Computed values

IrRhI4Cl2 in #5 by hybrid DFT (HSE06) => computed smallest direct gap 2.18 eV
AuNa2Sb in #63 by r2SCAN+rVV10 (remark: without LO-TO splitting) => top zone-centre optical mode 205 cm^-1
K2TaNbO6 in R3m by DFT-PBEsol => ρ 5.84 g/cm³
AlCaSi in #109 by r2SCAN+rVV10 => net magnetic moment μ 0.00 μB per atom
Cu2As in #129 by DFT-PBEsol => logarithmic average phonon frequency ω_log 10.9 meV, London penetration depth λL in the clean limit 37 nm, ξ0 (clean limit) 2487 nm, λ⟨ω²⟩ 87 meV², thermodynamic critical field μ₀H_c(T = 0 K) 3 mT
tungsten tetrabromide oxide (WOBr4) in #79 by r2SCAN+D4 => net magnetic moment μ 0.00 μB per atom
NaSbBr2F4 in #84 by r2SCAN, of the electrons alone, at long wavelengths => refraction index 1.562, Δn 0.150
lithium molybdate(IV) (Li2MoO3) in #12 by r2SCAN+U => computed smallest direct gap 1.42 eV
HoNiSi3 in Cmmm by DFT (r2SCAN) (remark: 4f moments left out) => net magnetic moment μ 0.00 μB per atom
KPt2Se3 in R-3m by DFT (r2SCAN) => high-frequency dielectric constant 9.11
ZnRh3Ac2 in #166 by DFT-PBE => net magnetic moment μ 0.00 μB per atom
TlPtZrLi in #216 by r2SCAN+rVV10 => E_f -0.65 eV per atom
NbTlTeO5 in #9 by r2SCAN+rVV10 => E_f -1.88 eV per atom
Cs2LiYF6 in Fm-3m by DD-r2SCANH with spin-orbit coupling => computed VBM–CBM gap 12.55 eV
W2NaO6 in #83 by DFT (r2SCAN) => ρ 7.07 g/cm³, E_hull (compound itself excluded from the hull) 22 meV per atom, cohesive energy 6.10 eV per atom, DOS(EF) 0.19 per eV per atom
PaLiF6 in #225 by DFT (r2SCAN) => ρ 4.19 g/cm³, E_hull (compound itself excluded from the hull) 15 meV per atom, cohesive energy 5.48 eV per atom
La2SiO4I2 in #14 by r2SCAN+D4 => volume 22.6 A^3/atom
WCa2H7 in #12 by DFT (r2SCAN) => ρ 4.07 g/cm³, E_hull (compound itself excluded from the hull) 16 meV per atom, cohesive energy 3.24 eV per atom
LaOsPtSi2 in I-4m2 by phonons alone in r2SCAN, at 300 K => electron λ_mfp (300 K, r2SCAN) 12.1 nm
NbSiAs in #129 by r2SCAN+rVV10 => E_f -0.67 eV per atom
AlTeBr3Cl4 in P-3 by r2SCAN+D4 => net magnetic moment μ 0.00 μB per atom
ScBeLiN2 in #156 by DFT (r2SCAN) => electron density-of-states effective mass 5.00 m_e, minimum directional electron effective mass 0.58 m_e, m*e along the heaviest axis 37.95 m_e, energy of the next band above the CBM at the same k-point, relative to the CBM 3.10 eV, hole density-of-states effective mass 1.29 m_e, minimum eigenvalue of the hole effective-mass tensor 0.54 m_e
rock salt terbium monobismuthide by DFT-PBEsol => full-QHA αV/3 at room temperature (PBEsol) 11.6 10⁻⁶/K, fraction of the positive thermal expansion canceled by negative-Grüneisen modes at room temperature (PBEsol) 0.0 % [lab value: linear thermal expansion coefficient = 9.8 10⁻⁶/K (300 K)]
BaBi3 in Pm-3m by r2SCAN+rVV10 => volume 33.3 A^3/atom